* cyclo-C(CH2CH3)CH2CH2CH2CH adsorption structure on CoSi2(110) with Co/Si surface termination: rev-vdW-DF2 shortest bond from adsorbate C to surface Si 1.94 Å, longest C-C bond length within the adsorbate 1.56 Å
* adsorbed cyclo[CH(SiCl3)CHCHCHCH] on the Si-terminated Mo5Si3(110) surface: rev-vdW-DF2 shortest bond from adsorbate C to surface Si 1.92 Å, shortest bond from adsorbate C to surface Mo 2.52 Å, longest Cl-Si bond length within the adsorbate 2.06 Å, Si-C bond length within the adsorbate 1.88 Å, longest C-C bond length within the adsorbate 1.55 Å
* CH3 adsorbed on Si-terminated PtSi(011) (axes b < a < c) precovered with 3.8 CH2CHCH2 per nm², slab area 1.58 × 10⁻¹⁴ cm² per cell: rev-vdW-DF2 shortest bond from adsorbate C to surface Si 1.90 Å, C-H bond length within the adsorbate 1.10 Å